{"formula": "diindium monoxide (In2O)", "sg": "#74", "xc": "r²SCAN", "energy of formation [eV per atom]": -0.6}
{"formula": "WIr2Co", "sg": "#123", "xc": "PBEsol", "density of states within about 0.2 eV of the Fermi level [states/eV per atom]": 0.853, "mean Fermi velocity [10⁵ m/s]": 3.391, "energy relative to the Cmcm structure [meV/atom]": 83.62}
{"formula": "Si2GeO6", "sg": "#5", "xc": "GW (G0W0 from PBE)", "calculated band gap [eV]": 7.8}
{"formula": "Fe7Co", "sg": "#47", "xc": "rVV10", "energy of formation [eV per atom]": 0.0}